Relaxed structures from a DFT study of B on Al's site next to Mg on Al's site in AlN (P63mc)

They can include metastable forms, forms that only their symmetry keeps from distorting, and reference structures, such as a clean host or a free molecule. Many lattices were held, and may come from another functional. Learned potentials proposed many of the starting structures, and made any amorphous part.

A supercell with the defect (78 Al, 1 B, 1 Mg and 80 N atoms, charge +1, net moment 2 μB), relaxed in HSE06:
160
Lattice="-12.4285 0 0 6.2142 -5.3817 9.9579 -1.5536 13.4542 0" pbc="T T T"
Al -9.348 1.729 0.019
Al -12.486 1.809 0.015
Al -6.22 1.807 0.005
Al -3.137 1.811 0.004
Al -10.879 4.476 0.007
Al -7.782 4.46 0.001
Al -4.664 4.5 0.003
Al -9.309 7.147 0.005
Al -12.433 7.167 0.002
Al -6.216 7.17 0.002
Al -3.095 7.202 0
Al -10.856 9.757 0.028
Al -7.755 9.857 0.002
Al -4.653 9.868 0.003
Al -1.506 9.92 0.018
Al -9.222 12.599 0.028
Al -6.195 12.559 0.005
Al -3.141 12.596 0.016
B -12.912 12.84 0.17
N -11.096 -0.767 1.616
N -4.655 -0.896 1.902
N -1.603 -0.883 1.902
N -7.673 -0.823 1.892
N -9.332 1.789 1.905
N -6.209 1.821 1.901
N -3.126 1.803 1.899
N -0.043 1.832 1.9
N -10.88 4.482 1.904
N -7.772 4.477 1.898
N -4.663 4.497 1.9
N -1.568 4.491 1.894
N -9.309 7.154 1.903
N -6.215 7.173 1.901
N -3.106 7.189 1.898
N -0.013 7.152 1.899
N -10.885 9.742 1.893
N -7.77 9.865 1.903
N -4.665 9.867 1.901
N -1.551 9.879 1.904
Mg -10.956 11.704 2.214
Al -10.916 0.944 2.445
Al -1.608 11.674 2.445
Al -7.752 0.921 2.496
Al -4.672 0.899 2.49
Al -1.582 0.911 2.495
Al -9.324 3.592 2.492
Al -6.213 3.602 2.494
Al -3.116 3.594 2.488
Al -0.016 3.614 2.494
Al -10.873 6.278 2.49
Al -7.763 6.268 2.492
Al -4.657 6.288 2.486
Al -1.564 6.276 2.487
Al -9.317 8.949 2.493
Al -0.009 8.94 2.491
Al -6.218 8.967 2.49
Al -3.113 8.977 2.489
Al -7.762 11.662 2.493
Al -4.681 11.654 2.501
N 0.005 -1.78 4.347
N 1.546 0.893 4.347
N -6.204 -1.803 4.4
N -3.11 -1.806 4.402
N -7.764 0.912 4.396
N -4.665 0.894 4.392
N -1.559 0.895 4.39
N -9.316 3.591 4.396
N -6.215 3.597 4.397
N -3.104 3.584 4.387
N 0.001 3.593 4.391
N -7.759 6.275 4.394
N -4.65 6.28 4.388
N -1.552 6.274 4.386
N 1.561 6.281 4.396
N -9.311 8.957 4.401
N -6.215 8.964 4.394
N -3.11 8.979 4.392
N -0.01 8.958 4.39
N -9.327 -1.791 4.566
Al -7.71 -0.864 4.982
Al -4.654 -0.897 4.985
Al -1.565 -0.898 4.972
Al 1.49 -0.856 4.996
Al -9.324 1.799 4.972
Al -6.207 1.806 4.983
Al -3.112 1.793 4.979
Al -0.01 1.801 4.968
Al -7.764 4.492 4.996
Al -4.654 4.483 4.969
Al -1.555 4.483 4.978
Al 1.556 4.486 4.981
Al -9.307 7.162 4.988
Al -6.204 7.169 4.969
Al -3.097 7.179 4.967
Al -0.001 7.163 4.977
Al 1.553 9.798 4.977
Al -7.76 9.857 4.991
Al -4.671 9.855 4.996
Al -1.555 9.871 4.966
N -6.206 -3.604 6.902
N -3.133 -3.614 6.913
N -0.004 -3.582 6.868
N 3.102 -3.586 6.875
N -7.767 -0.898 6.879
N -4.661 -0.902 6.884
N -1.559 -0.914 6.874
N 1.551 -0.891 6.878
N -6.212 1.796 6.882
N -3.104 1.782 6.876
N 0.003 1.787 6.869
N 3.107 1.804 6.875
N -7.756 4.516 6.915
N -4.648 4.469 6.867
N -1.546 4.479 6.876
N 1.559 4.484 6.881
N -9.299 7.174 6.9
N -6.181 7.157 6.873
N -3.085 7.177 6.866
N 0.013 7.176 6.876
Al -4.629 6.263 7.419
Al -6.207 -1.802 7.467
Al -3.116 -1.81 7.475
Al -0.009 -1.799 7.474
Al 3.106 -1.792 7.467
Al -7.768 0.908 7.466
Al -4.659 0.894 7.47
Al -1.552 0.886 7.463
Al 1.558 0.915 7.476
Al -6.204 3.591 7.466
Al -3.095 3.574 7.459
Al 0.006 3.584 7.466
Al 3.117 3.604 7.474
Al -7.725 6.317 7.495
Al -1.538 6.272 7.458
Al 1.564 6.277 7.463
Al -6.228 8.914 7.496
Al -3.107 8.965 7.461
Al -0.012 8.967 7.464
Al 3.103 8.971 7.471
N -4.412 6.135 9.32
N -4.748 -4.679 9.449
N -1.561 -4.48 9.36
N 1.54 -4.484 9.365
N 4.626 -4.466 9.37
N -6.217 -1.802 9.365
N -3.134 -1.848 9.377
N 0 -1.789 9.365
N 3.097 -1.784 9.362
N -4.661 0.889 9.372
N -1.55 0.872 9.363
N 1.564 0.914 9.369
N 4.658 0.9 9.361
N -6.216 3.59 9.363
N -3.079 3.556 9.358
N 0.014 3.582 9.367
N 3.145 3.638 9.376
N -1.517 6.268 9.357
N 1.576 6.279 9.363
N -7.635 6.451 9.448
Al 4.651 -0.891 9.956
